Computed values

film of cubic ZrB₁₂(110) on rhombohedral TlSbTe₂(101̄4), coincidence cell 3
functional: r2SCAN+rVV10
shortest interfacial contact distance: 2.19 Å

film of fcc Cu(100) on orthorhombic SrCO₃(101)
functional: r2SCAN+rVV10
shortest interfacial contact distance: 2.12 Å
interface dipole: 1.45 eV

Fm-3m Co2FeAl(111) on P42/nmc HfO2(101)
functional: r2SCAN+rVV10
shortest interfacial contact distance: 1.78 Å
interface dipole: 0.101 eV

Fm-3m Ca(110) on F-43m AlP(110)
functional: r2SCAN+rVV10
shortest interfacial contact distance: 2.80 Å
interface dipole: -1.50 eV

Fm-3m HoTe(100) on I-4 ZnIn2Te4(100)
functional: r2SCAN+rVV10
shortest interfacial contact distance: 3.05 Å
interface dipole: -1.41 eV

film of cubic TaN(100) on rhombohedral NaHoS₂(101̄1)
functional: r2SCAN+rVV10
shortest interfacial contact distance: 2.32 Å
interface dipole: -0.0340 eV

film of hexagonal Mg(0001) on cubic SrN₂O₆(111)
functional: r2SCAN+rVV10
shortest interfacial contact distance: 1.88 Å
interface dipole: -1.29 eV

P-3m1 PtTe2(0001) on I222 Ag2BaSnS4(010)
functional: r2SCAN+rVV10
shortest interfacial contact distance: 3.31 Å
interface dipole: -0.188 eV

film of face-centered cubic Ag(100) on L-Mg₂NF(001)
functional: r2SCAN+rVV10
shortest interfacial contact distance: 2.43 Å
interface dipole: 1.29 eV

film of bcc Mo(110) on hexagonal CdS(101̄0)
functional: r2SCAN+rVV10
shortest interfacial contact distance: 2.42 Å
interface dipole: 0.123 eV

Im-3m Ta(110) on Cmcm SnSe(010)
functional: r2SCAN+rVV10
shortest interfacial contact distance: 2.53 Å
interface dipole: 0.716 eV

film of face-centered cubic Ag(100) on cubic NaF(100)
functional: r2SCAN+rVV10
shortest interfacial contact distance: 2.85 Å
interface dipole: 1.07 eV

film of body-centered tetragonal In(101) on hexagonal CuScO₂(101̄0)
functional: r2SCAN+rVV10
shortest interfacial contact distance: 2.51 Å
interface dipole: 0.290 eV

film of L21 Co₂MnGe(100) on monoclinic Al₂O₃(100)
functional: r2SCAN+rVV10
shortest interfacial contact distance: 2.11 Å
interface dipole: 1.12 eV

film of cubic TiN(100) on monoclinic SrGa₄O₇(100)
functional: r2SCAN+rVV10
shortest interfacial contact distance: 1.94 Å
interface dipole: -1.80 eV

film of α-Al(110) on trigonal La₂O₂Se(0001), coincidence cell 4
functional: r2SCAN+rVV10
shortest interfacial contact distance: 1.83 Å
interface dipole: 1.99 eV

film of L21 Co₂MnGe(110) on delafossite CuCrO₂(011̄2)
functional: r2SCAN+rVV10
shortest interfacial contact distance: 1.97 Å
interface dipole: 0.326 eV

film of cubic TiN(100) on orthorhombic BaBr₂(001), coincidence cell 2
functional: r2SCAN+rVV10
shortest interfacial contact distance: 2.89 Å
interface dipole: -0.101 eV

Fd-3m LuIr2(111) on P63/mmc BN(0001)
functional: r2SCAN+rVV10
shortest interfacial contact distance: 2.24 Å
interface dipole: 1.02 eV

film of hexagonal Mg(101̄1) on rhombohedral CdCN₂(011̄2)
functional: r2SCAN+rVV10
shortest interfacial contact distance: 2.03 Å
interface dipole: 0.131 eV

Fm-3m TaC(100) on Cc BiScO3(010)
functional: r2SCAN+rVV10
shortest interfacial contact distance: 1.99 Å

film of hexagonal NbN(101̄0) on InSe(0001) [P6̄m2]
functional: r2SCAN+rVV10
shortest interfacial contact distance: 3.24 Å
interface dipole: 0.0468 eV

film of rhombohedral Bi₄Se₃(0001) on orthorhombic BaBr₂(001)
functional: r2SCAN+rVV10
shortest interfacial contact distance: 3.51 Å
interface dipole: -0.0342 eV

film of monoclinic MoO₂(010) on cubic ZrO₂(111), coincidence cell 2
functional: r2SCAN+rVV10
shortest interfacial contact distance: 1.81 Å
interface dipole: 1.50 eV